DFT results

According to LDA on rescaled PBEsol geometries, the B step edge (close-packed, triangular microfacet) on the (111) face of Al3Sc (L12 structure, unreconstructed, one layer high, from the vicinal (221) surface with terraces 8.3 Å wide, second lowest-energy edge termination in PBEsol at midway chemical potentials, whose least coordinated atom is Al with 7 neighbours, with 0.33 fewer Sc atoms per period than the crystal and its terraces would have) (remark: the same calculation in r2SCAN+rVV10 missed its lab check) has a step energy per repeat unit at the midpoint of the pure-element chemical potential limits of 593 meV, a formation energy per unit length of step edge (chemical potentials centered between the pure-element bounds) of 103.8 meV/Å, a step formation energy per period in the Al-rich limit (μ_Al of pure Al) of 261 meV and a step formation energy per period in the Sc-rich limit (μ_Sc of pure Sc) of 925 meV.

According to PW6B95-D3(BJ)//ωB97X-D3(BJ), SiHCl3 + HN(CH3)2 → SiCl3N(CH3)2 + H2 (gas-phase protonolysis) has an enthalpy change from reactants to products at 298 K of -65.5 kJ/mol.

According to DFT (LDA), a (110)-stacked superlattice of perovskite-structured SrTiO3 and BaTiO3 (1 and 1 cation planes in turn, stress-free, space group Pm, pseudocubic axes a ≤ b) (remark: not checked against measurements; the cell is polar, so this may be a frozen ferroelectric's response; omits the quantum motion that keeps real SrTiO3 non-polar) has an ionic polarization calculated from formal charges of 12.9 μC cm⁻².

According to LAK on r²SCAN geometries, a Ga atom (bonded to 4 O; 3.37 Å from the defect) at an O vacancy holding two H (charge +2; as one H on metal and a hydroxyl; the missing O was bonded to 2 Ga and 1 Zn; nearest metals Ga at 1.9 Å, Ga at 2.0 Å, Zn at 2.9 Å, Ga at 3.3 Å and Ga at 3.3 Å) in amorphous 1:3:2 indium-gallium-zinc oxide (remark: such values missed their lab check; a learned potential made the glass) has a quadrupole interaction constant C_Q of the ⁷¹Ga nucleus of -13.2 MHz.

According to r²SCAN on r²SCAN+rVV10 geometries, one H2 molecule in organosilicate glass (SiCOH) with one methyl group to three Si (modelled as Si30C10O55H30) (remark: not checked against measurements; the glass is a bond-switching model) has an E_sol (most stable site, vs. free gas, < 0 if bound, median of 5 cells) of -0.04 eV.

At the PBE0-D3(BJ)//ωB97X-D3(BJ) level, the gas-phase oxidative addition Ru(C2H5)Cp(CO) + H2 → RuH2(C2H5)Cp(CO) (remark: the same calculation in ωB97M-V missed its lab check on transition metals' reaction enthalpies; a species has a lower, rearranged form) shows an enthalpy change from reactants to products at 298 K of -28.5 kJ/mol.

According to RPBE//rev-vdW-DF2, Ru(cyclo[C(CHCH3)CHCHCHCHCH])(chd) adsorbed on Ru(0001) (chd: 1,3-cyclohexadiene) (remark: the same calculation in rev-vdW-DF2 missed its lab check) has a reaction energy of formation from solid ruthenium, gaseous CH4 and gaseous H2 of 16.37 eV.

According to RPBE on rescaled rev-vdW-DF2 geometries, substitutional Al at the Ti site 1.1 Å below the Si/Ti-terminated Ti5Si3(0001) surface (remark: the same calculation in rev-vdW-DF2 missed its lab check on pure metals) has a substitutional formation energy E_form (Al supplied by solid aluminum, Ti removed to solid titanium) of 1.07 eV.

At the r²SCAN+rVV10 level, the reaction Cl(g) + H* → HCl(g) (abstraction by a radical) at a surface Ge atom next to Ge on H-covered Si(001)-2×1 (2.36 nm² cell) shows a change in the reaction energy on including ZPE, for separated reactants going to separated products of -0.02 eV.

At the CCSD(T)//ωB97X-D3(BJ) level, the gas-phase dissociative electron attachment e⁻ + InMeF → InMe + F⁻ (remark: not checked against measurements) shows a thermochemical onset at 0 K of 0.27 eV.

At the RPBE//r²SCAN+rVV10 level, the reaction Ti(NMe2)4 → Ti(NMe2)3* + NMe2* (dissociative adsorption) on clean Mo(110) (in-plane supercell area 1.12 nm²) (remark: r2SCAN+rVV10 missed its lab check on barriers) shows an activation energy from the adsorbed state of 0.46 eV, a transition-state energy relative to the separated reactants of 0.50 eV, an activation energy of the reverse reaction of 0.13 eV and an overall kinetic barrier (largest cumulative energy climb between any state and a later one) of 0.50 eV.

According to r²SCAN with HSE06 band edges, a Fe atom occupying a Ga lattice site in monoclinic Ga2O3 (4i Wyckoff site, 6 O neighbours, mean distance 2.00 Å) (remark: the carriers may be the host's own; a charge may not be stable; such peaks were too low in GaN; this method missed its lab check on levels) has an emission maximum assuming radiative electron capture by a center of charge +2 of 2.76 eV.

According to r²SCAN+rVV10, free-standing h-BN monolayer with one B vacancy, the 3 atoms bordering it swapped for O, plus one Cs adatom (at its final position after adsorption) (remark: this method missed its lab check) has a distance from the sheet's mid-plane of 2.84 Å.

At the r²SCAN+rVV10 level, the reaction Si-CH3 + HBr → Si-Br + CH4 of one molecule with one Si-CH3 bond in OSG (SiCOH) with two methyl groups per three Si atoms (modeled as Si27C18O45H54) (initial state with the molecule beside one typical 1.85 Å bond, which joins the target Si (neighbors: 3 O, 1 C) to the leaving C (neighbors: 3 H, 1 Si, angles to this bond 108°, 112° and 113°)) (remark: the glass is a bond-switching model) shows a partial charge of the attacked silicon from Bader analysis of 3.15 e, a QTAIM charge of the leaving C atom of -0.78 e, a net atomic charge of the molecule's Br from Bader analysis of -0.23 e and a Bader charge on the transferred H atom of 0.22 e.

According to binary-encounter-Bethe (BEB) theory on Hartree-Fock orbitals with an ωB97M-V threshold, gaseous TiHCl (name: chlorohydridotitanium) (remark: not checked against measurements; Hartree-Fock's electronic state may differ from DFT's) has a total electron impact ionisation cross-section at 10 eV of 0.167 Å², a total electron impact ionisation cross-section at 12 eV of 0.490 Å², a total electron impact ionisation cross-section at 15 eV of 1.79 Å², a total electron impact ionisation cross-section at 20 eV of 3.72 Å², a total electron impact ionisation cross-section at 30 eV of 5.89 Å² and a total electron impact ionisation cross-section at 50 eV of 7.39 Å².

According to RPBE on r²SCAN geometries, an added Ru atom in a-Ir45Ta55 (inserted into the largest voids, then relaxed, average over sites) (remark: not checked against measurements; a learned potential made the glass) has a solution energy referenced to bulk Ru of -0.04 eV and a saddle-point solution energy of the lowest-barrier hop vs. bulk Ru of 1.34 eV.